{"formula": "GeSi2", "sg": "P-3m1, No. 164", "xc": "HSE06", "calculated band gap [eV]": 1.1}
{"formula": "NaBa4CuC2O10", "sg": "I-42m, No. 121", "case": "under an applied pressure of 12 GPa", "xc": "r2SCAN", "remark": "without LO-TO splitting", "highest optical phonon frequency at Γ [cm-1]": 1495}
{"formula": "TiCu2", "sg": "P6/mmm", "xc": "PBEsol", "second-order elastic constant C13 [GPa]": 82.99, "second-order elastic constant C33 [GPa]": 259.0, "second-order elastic constant C44 [GPa]": 43.51, "orientationally averaged unscreened plasma frequency [eV]": 5.140, "unscreened plasma energy in the basal plane [eV]": 4.556, "Drude ħω_p (c-axis component) [eV]": 6.144}
{"formula": "PtPdTe3S", "sg": "P3m1, No. 156", "xc": "BEEF-vdW", "V/N [Å³ per atom]": 24}